Simulation summary

The initial uptake of MoCl5 after the inhibitor 3-hexyne (100 Pa; a layer with a one-molecule gap in each cell wherever it stays) on adsorbate-free W(110) against non-crystalline Si₃N₄ with 4.3 NH₂ and 4.3 NH per square nanometre (precursor supplied at 10 Pa) was studied in transition-state theory on optB88-vdW//r2SCAN+rVV10 (no better than guessing on published processes) (remark: r2SCAN+rVV10 missed its lab check on sticking probabilities; first steps on ideal surfaces, not a film's selectivity; one patch of a glass that a learned potential made; the slab has a lower form; this approach missed its lab check on selectivity; uptake on Si3N4 may be too high; uptake on W(110) may be too high), where its log10[uptake rate on W(110) / uptake rate on Si₃N₄] at 250 °C equals 0.0, its log10[uptake rate on W(110) / uptake rate on Si₃N₄] at 400 °C equals 0.0 and its log10[uptake rate on W(110) / uptake rate on Si₃N₄] at 550 °C equals 0.4.